DFT results

argutite (GeO2), Ge-site Ni (Ni_Ge), charge -2, spin 1, about D2h symmetry, nucleus: O with 3 Ge at 1.86 to 1.90 Å, 4.38 Å from the atom with the most spin, mean of 2 alike
functional: hybrid DFT (HSE06)
isotropic hyperfine interaction with the oxygen-17 nucleus: -4.30 MHz
electron–nuclear dipolar coupling constant T for ¹⁷O (A∥ = A_iso + 2T): -0.35 MHz
¹⁷O quadrupole coupling constant: 7.70 MHz
η_EFG: 0.12
site spin magnetisation (Voronoi-cell integration): 0.003 electrons
s-orbital spin population in the atom's PAW sphere: 0.001 electrons

baddeleyite (ZrO2), F–Nb defect pair (F_i–Nb_Zr), charge -1, spin 1/2, about C1 symmetry, nucleus: O with 3 Zr at 2.16 to 2.26 Å and 1 Nb at 2.19 Å, 2.19 Å from the atom with the most spin
functional: PBEsol on HSE06 geometries
isotropic hyperfine interaction with the oxygen-17 nucleus: 1.78 MHz
electron–nuclear dipolar coupling constant T for ¹⁷O (A∥ = A_iso + 2T): -3.56 MHz
¹⁷O quadrupole coupling constant: -0.82 MHz
site spin magnetisation (Voronoi-cell integration): 0.037 electrons

corundum (Al2O3), Al-site Ta (Ta_Al), charge +1, spin 1/2, about C1 symmetry, nucleus: O with 3 Al at 1.85 to 1.99 Å and 1 Ta at 2.01 Å, 2.01 Å from the atom with the most spin
functional: PBEsol on HSE06 geometries
isotropic hyperfine interaction with the oxygen-17 nucleus: 2.01 MHz
electron–nuclear dipolar coupling constant T for ¹⁷O (A∥ = A_iso + 2T): -7.59 MHz
¹⁷O quadrupole coupling constant: 2.51 MHz
site spin magnetisation (Voronoi-cell integration): 0.073 electrons

alpha-quartz SiO2, K–C defect pair (K_i–C_O), charge 0, spin 1/2, about C1 symmetry, nucleus: O with 2 Si at 1.61 to 1.62 Å, 2.78 Å from the atom with the most spin
functional: DD-PBE0 on HSE06 geometries
isotropic hyperfine interaction with the oxygen-17 nucleus: -4.98 MHz
electron–nuclear dipolar coupling constant T for ¹⁷O (A∥ = A_iso + 2T): -4.74 MHz
¹⁷O quadrupole coupling constant: -5.30 MHz
site spin magnetisation (Voronoi-cell integration): 0.026 electrons

zircon-type ZrSiO4, H–La defect pair (H_i–La_Zr), charge -1, spin 1/2, about C1 symmetry, nucleus: O with 1 Si at 1.61 Å and 2 Zr at 2.20 to 2.22 Å, 2.22 Å from the atom with the most spin
functional: PBEsol on HSE06 geometries
remark: this charge is never the stable one
isotropic hyperfine interaction with the oxygen-17 nucleus: 5.75 MHz
electron–nuclear dipolar coupling constant T for ¹⁷O (A∥ = A_iso + 2T): -0.47 MHz
¹⁷O quadrupole coupling constant: -2.41 MHz
site spin magnetisation (Voronoi-cell integration): 0.025 electrons

monoclinic HfO2 (P2_1/c), Al–Al defect pair (Al_Hf–Al_Hf), charge -1, spin 1/2, about C1 symmetry, nucleus: O with 1 Al at 1.85 Å and 2 Hf at 2.17 to 2.20 Å, 2.38 Å from the atom with the most spin
functional: PBEsol on HSE06 geometries
remark: this charge is never the stable one
isotropic hyperfine interaction with the oxygen-17 nucleus: -32.8 MHz
electron–nuclear dipolar coupling constant T for ¹⁷O (A∥ = A_iso + 2T): -39.3 MHz
¹⁷O quadrupole coupling constant: -2.82 MHz
site spin magnetisation (Voronoi-cell integration): 0.251 electrons

wurtzite ZnO, Zn-site Bi (Bi_Zn), charge +2, spin 1/2, about C3v symmetry, nucleus: O with 3 Zn at 2.06 to 2.07 Å and 1 Bi at 2.11 Å, 3.38 Å from the atom with the most spin
functional: DD-PBE0 on HSE06 geometries
isotropic hyperfine interaction with the oxygen-17 nucleus: -59.7 MHz
electron–nuclear dipolar coupling constant T for ¹⁷O (A∥ = A_iso + 2T): -28.4 MHz
¹⁷O quadrupole coupling constant: -3.97 MHz
site spin magnetisation (Voronoi-cell integration): 0.160 electrons

rutile TiO2 (P4_2/mnm), Ti-site Os (Os_Ti), charge +2, spin 1, about C2h symmetry, nucleus: O with 1 Os at 1.87 Å and 2 Ti at 2.09 to 2.10 Å, 1.87 Å from the atom with the most spin, mean of 2 alike
functional: hybrid DFT (HSE06)
isotropic hyperfine interaction with the oxygen-17 nucleus: -1.28 MHz
electron–nuclear dipolar coupling constant T for ¹⁷O (A∥ = A_iso + 2T): -8.20 MHz
¹⁷O quadrupole coupling constant: -1.69 MHz
η_EFG: 0.60
site spin magnetisation (Voronoi-cell integration): 0.076 electrons
s-orbital spin population in the atom's PAW sphere: 0.001 electrons

hexagonal La2O3 (P-3m1), Cr on La's site, charge +1, spin 1, about C3v symmetry, nucleus: O with 1 Cr at 1.77 Å and 3 La at 2.62 to 2.69 Å, 1.77 Å from the atom with the most spin, mean of 3 alike
functional: r2SCAN on HSE06 geometries
remark: in a test radical the isotropic part was over 25% off the all-electron value
isotropic hyperfine interaction with the oxygen-17 nucleus: -0.62 MHz
electron–nuclear dipolar coupling constant T for ¹⁷O (A∥ = A_iso + 2T): -6.15 MHz

periclase (MgO), vacancy–N defect pair (v_O–N_O), charge 0, spin 1/2, about C2v symmetry, nucleus: O with 6 Mg at 2.08 to 2.14 Å, 2.08 Å from the atom with the most spin, mean of 2 alike
functional: r2SCAN on HSE06 geometries
remark: in a test radical the isotropic part was over 25% off the all-electron value
isotropic hyperfine interaction with the oxygen-17 nucleus: -15.4 MHz
electron–nuclear dipolar coupling constant T for ¹⁷O (A∥ = A_iso + 2T): -3.12 MHz

hafnium zirconium oxide (HfZrO4) (Pc), Ta–C defect pair (Ta_Hf–C_O), polar orthorhombic phase, Hf and Zr in alternate (001) planes, charge 0, spin 1/2, on the O site with 2 Hf and 1 Zr at a mean 2.11 Å, about C1 symmetry, nucleus: O with 1 Hf at 2.05 Å, 1 Ta at 2.11 Å and 1 Zr at 2.19 Å, 2.69 Å from the atom with the most spin
functional: hybrid DFT (HSE06)
remark: this charge is never the stable one
isotropic hyperfine interaction with the oxygen-17 nucleus: -10.3 MHz
electron–nuclear dipolar coupling constant T for ¹⁷O (A∥ = A_iso + 2T): -6.61 MHz
¹⁷O quadrupole coupling constant: 2.16 MHz
η_EFG: 0.73
site spin magnetisation (Voronoi-cell integration): 0.040 electrons
s-orbital spin population in the atom's PAW sphere: 0.001 electrons

beta-Ga2O3 (C2/m), Li–Be defect pair (Li_Ga–Be_Ga), charge 0, spin 1/2, on the Ga site with 4 O at a mean 1.84 Å and the Ga site with 4 O at a mean 1.84 Å, about C1 symmetry, nucleus: O with 1 Be at 1.65 Å and 2 Ga at 1.86 to 2.06 Å, 2.32 Å from the atom with the most spin
functional: r2SCAN on HSE06 geometries
remark: in a test radical the isotropic part was over 25% off the all-electron value
isotropic hyperfine interaction with the oxygen-17 nucleus: -77.4 MHz
electron–nuclear dipolar coupling constant T for ¹⁷O (A∥ = A_iso + 2T): -55.5 MHz

cubic In2O3, O-site As (As_O), charge +2, spin 1/2, about C1 symmetry, nucleus: O with 1 As at 1.79 Å and 2 In at 2.23 to 2.24 Å, 1.79 Å from the atom with the most spin
functional: DD-PBE0 on HSE06 geometries
remark: this charge is never the stable one
isotropic hyperfine interaction with the oxygen-17 nucleus: -8.64 MHz
electron–nuclear dipolar coupling constant T for ¹⁷O (A∥ = A_iso + 2T): -15.1 MHz
¹⁷O quadrupole coupling constant: -6.99 MHz
site spin magnetisation (Voronoi-cell integration): 0.080 electrons

zircon-type HfSiO4, Hf-site Co (Co_Hf), charge +1, spin 3, about C1 symmetry, nucleus: O with 1 Si at 1.64 Å, 1 Co at 1.93 Å and 1 Hf at 2.28 Å, 1.93 Å from the atom with the most spin
functional: hybrid DFT (HSE06)
remark: a lower, rearranged state exists; the ground state is unsure
isotropic hyperfine interaction with the oxygen-17 nucleus: -16.5 MHz
electron–nuclear dipolar coupling constant T for ¹⁷O (A∥ = A_iso + 2T): -1.89 MHz
¹⁷O quadrupole coupling constant: -4.10 MHz
η_EFG: 0.60
site spin magnetisation (Voronoi-cell integration): 0.157 electrons
s-orbital spin population in the atom's PAW sphere: 0.012 electrons

tetragonal SrTiO3, Ti-site Rh (Rh_Ti), charge +1, spin 1, about C1 symmetry, nucleus: O with 1 Rh at 1.86 Å, 1 Ti at 2.16 Å and 2 Sr at 2.69 Å, 1.86 Å from the atom with the most spin
functional: r2SCAN on HSE06 geometries
remark: some of the distortion may be the host's own; in a test radical the isotropic part was over 25% off the all-electron value
isotropic hyperfine interaction with the oxygen-17 nucleus: -18.5 MHz
electron–nuclear dipolar coupling constant T for ¹⁷O (A∥ = A_iso + 2T): 12.9 MHz